DFT results

crystal & symmetry & method & result \\
\hline
Na$_2$BO$_3$H & Pnma & r2SCAN meta-GGA & slope of E$_g$ versus pressure 99.5 meV/GPa; calculated volume deformation potential of the band gap a$_V$ -5.01 eV; calculated a$_V$ (lowest direct gap) -5.01 eV; bulk modulus −V(∂P/∂V) 50.4 GPa \\
O3-sodium chromium oxide & R$\bar{3}$m & r2SCAN+U & average chromium spin moment with its induced spin polarisation included 3 μB \\